{"compound": "AlGeO3(10-10) surface", "space_group": "P-31m", "system": "t_film = 8.4 Å", "method": "HSE06", "electron affinity χ [eV]": 2.92}
{"compound": "Fr2SnI4", "system": "(100) slab, slab thickness of about 12 Å, indexed in the ordered cell, I atoms nearest the surface replaced with Br", "method": "HISS", "electron affinity χ [eV]": 2.91}
{"compound": "ZrTe", "system": "neutral tellurium vacancy defect (Vac_Te) in a sheet, 36 atoms per supercell", "method": "HSE06", "remark": "doubtful", "electron affinity χ [eV]": 3.74}
{"compound": "α-OsP4", "space_group": "P21/c", "system": "(010) surface, 14.0 Å film", "method": "HISS", "electron affinity χ [eV]": 4.80}
{"compound": "CdSnGe2O6(001) surface", "space_group": "C2/c", "system": "t_film = 5.3 Å", "method": "r2SCAN", "electron affinity χ [eV]": 3.77}
{"compound": "HfO2", "space_group": "C2/m", "system": "(010) surface, 11.8 Å film", "method": "WC", "electron affinity χ [eV]": 2.51, "experiment": "HfO2 (phase not stated): electron affinity = 2.5 eV"}
{"compound": "PbGeI4", "space_group": "C2/m", "system": "free-standing 2D crystal, 1L", "method": "r2SCAN", "electron affinity χ [eV]": 3.73}
{"compound": "ZrP2O7(001) surface", "space_group": "Pnnm", "system": "t_film = 8.2 Å", "method": "LDA", "electron affinity χ [eV]": 5.80}
{"compound": "ordered Hf0.5Zr0.5SSe", "space_group": "C2/m", "system": "free-standing 2D crystal, layer count 5", "method": "optB88-vdW", "electron affinity χ [eV]": 5.44}
{"compound": "SrHN", "space_group": "Cmcm", "system": "(001) surface, 8.1 Å film", "method": "HSE06", "electron affinity χ [eV]": 1.14}
{"compound": "WTiO4(001) surface", "space_group": "P2_1", "system": "t_film = 5.1 Å", "method": "HISS+SOC", "electron affinity χ [eV]": 5.74}
{"compound": "B7N4P3", "space_group": "Cm", "system": "free-standing 2D crystal, 1L", "method": "TASK", "electron affinity χ [eV]": 2.33}